DFT results

## cubic SrTiO3 (Pm-3m), Se substituting for O, 1 in 24
SCAN+rVV10 results
remark: doubtful: it includes the strain energy of another functional's geometry
substitution energy: 6.75 eV

## SnS2 (I-42d), point defect Al_Sn, 1-in-10 replacement
r2SCAN results
substitution energy: -0.56 eV

## Mg2Zn2SeTe3 (Pm), point defect As_Se, 1-in-4 replacement
PET-OMAD-S (machine-learned potential) results
substitution energy: 1.42 eV

## In3PAs2 (Pm), point defect S_P (site 1 of 2), 1-in-4 replacement
LDA results
remark: doubtful: it includes the strain energy of another functional's geometry
substitution energy: -0.33 eV

## MgZn5S5Se (P3m1), point defect Bi_Se, 1-in-4 replacement
PBEsol results
substitution energy: 2.94 eV

## Mg2Au3Ag3 (Immm), point defect Ni_Au (14-fold site), 1-in-12 replacement
PET-OMat-S (machine-learned potential) results
substitution energy: 0.93 eV

## SrAl4O7 (C2/c), point defect Te_Al (site 1 of 2), 1-in-8 replacement
SevenNet-0+D3(BJ) (machine-learned potential) results
substitution energy: 7.38 eV

## Cs2PdI2Br4 (I4/mmm), Se substituting for Br, 1 in 16
r2SCAN+rVV10 results
remark: doubtful
substitution energy: 1.71 eV

## SrPdSn3 (I4mm), Ca substituting for Sr, 1 in 5
PBEsol results
substitution energy: 0.48 eV

## MgSn3 (I4/mmm), Ga substituting for Sn (site 2 of 2), 1 in 24
PBEsol results
substitution energy: 0.02 eV

## PbSe2 (Pa-3), Cl substituting for Se, 1 in 16
AM05 results
remark: doubtful: it includes the strain energy of another functional's geometry
substitution energy: -0.70 eV

## InGaPSb (P3m1), point defect As_Sb, 1-in-9 replacement
PBEsol results
substitution energy: -0.33 eV